According to LDA, Sc3Zr2Co2 (space group C2/m) (remark: doubtful: it includes the strain energy of another functional's geometry) has an E_form of -0.22 eV atom⁻¹.
According to HSE06, a (010) slab of In3PSb2 (space group Cm) (d_slab = 13.4 Å) (remark: doubtful: it includes the strain energy of another functional's geometry) has an E_surf of 0.45 J/m².
At the LDA level, the neutral point defect H_{i} in yttrium indium oxide Y3InO (space group P63/mmc) (vs. pure elements, 30 atoms/cell) (remark: doubtful: it includes the strain energy of another functional's geometry) shows an energy of formation of -1.23 eV.
According to PBEsol+DMFT, intermetallic PdAu (space group Pmma) has a largest local d moment surviving at long times in the paramagnet of 0.023 Bohr magnetons, a maximum instantaneous local moment of a d shell of 0.629 Bohr magnetons and a quasiparticle mass renormalisation of 1.046.
According to BEEF-vdW, the nickel gallium fluoride NiGaF6 (space group R-3) has a D(E) averaged from about 0.2 eV below to about 0.2 eV above EF of 0.519 states/eV per atom, a spin polarisation in the vicinity of the Fermi level of 99.79 % and a largest single-site spin moment (m_max) of 0.849 Bohr magnetons.
At the BEEF-vdW level, the point defect Zr_{Ca} in intermetallic Ca2RuZn3 (space group R-3m) (site fraction 1/8) shows a D(E) averaged from about 0.4 eV below to about 0.4 eV above EF of 0.575 states/eV per atom.
According to r²SCAN, a neutral S-on-N antisite in Y4CNS2 (space group P-3m1) (32-atom cell, from the pure elements) (remark: doubtful) has an energy of formation of -0.09 eV.
At the r²SCAN level, intermetallic LaY3Hf3 (space group Amm2) shows a La–neighbour distance averaged over the 12 closest atoms of 3.526 Å.